DFT results

AcGe3 (100) (#139)
functional: r²SCAN
surface energy: 0.59 J m⁻²

La2Os (001) (#62)
functional: r²SCAN
surface energy: 0.73 J m⁻²

TaGeAs (#129)
functional: DFT-LDA
volume per atom: 16.2 Å^3/atom

Sr3Nb2O7 (103) (#139)
functional: r²SCAN
surface energy: 1.11 J m⁻²

Li7Sr8Mg3Ga8Al14N31 (P1), neutral Ga vacancy, Ga-rich
functional: r²SCAN
defect formation enthalpy ΔH_f: 2.59 eV

Mg8Nb7O24(HCO3) (Pm)
functional: r²SCANh
calculated energy band gap: 4.24 eV

Ta2Ga2C (#194)
functional: r²SCAN
total magnetic moment per atom: 0.00 μB/atom

YCu6Ga6 (Immm), (001) surface
functional: r²SCAN
remark: on the YCu2Ga2 side of (001), nearest to Cu
r²SCAN co-adsorption energy of adjacent NH3 fragments: -1.47 eV

Ba2AlTaO6 (barium aluminum tantalate) (#225)
functional: HSE
calculated E_g^dir: 5.18 eV

La8Ta6SiTeO32 (#1)
functional: r²SCANh
crystallographic density D_x: 7.45 g/cm3
energy above the convex hull of competing phases: 38 meV atom⁻¹

AgScZr2Te6 (0001) (#162)
functional: the study of adsorption in HSE06 (starting from r²SCAN's structures)
remark: at this coverage
hydrogen adsorption energy calculated with the HSE06 hybrid functional: 1.13 eV
HSE06 adsorption energy difference E_ads(H) − E_ads(CO): 1.70 eV

Nb2Se (#130)
functional: r²SCAN+rVV10
E_f: -0.61 eV atom⁻¹

AgHF2 (silver hydrogen difluoride) (#127), (101) facet
functional: r²SCAN
surface energy: 0.32 J m⁻²

V2WSi (P42/mmc), (001) surface
functional: r²SCAN
remark: on (001), next to V and W
r²SCAN co-adsorption energy of adjacent CH4 fragments: -1.69 eV

Cd2Al3S6 (#217)
functional: r²SCAN+rVV10
volume per atom: 24.2 Å^3/atom

Cu2BeGeS4 (#121)
functional: r²SCAN
total magnetic moment per atom: 0.00 μB/atom

Sc5Hg2B8 (#71)
functional: r²SCAN
bulk modulus B: 139 GPa

LiCu3 (#221)
functional: r²SCAN
modulus of rigidity (G): 40 GPa
elastic modulus: 107 GPa

Sc4Al2N3 (#164)
functional: r²SCAN
volume per atom: 14.2 Å^3/atom

In2GeS4 (C2/m)
functional: r²SCANh
calculated energy band gap: 1.22 eV

LiPtRhO4 (Imma)
functional: r²SCAN
bulk modulus B: 122 GPa

Ca7Ge9O24 (P1)
functional: r²SCAN
total magnetic moment per atom: 0.00 μB/atom

W2TeSe3 (#164)
functional: G0W0 with spin-orbit coupling
calculated energy band gap: 0.71 eV

PtRhSe2IF (#2)
functional: rev-vdW-DF2
volume per atom: 24.4 Å^3/atom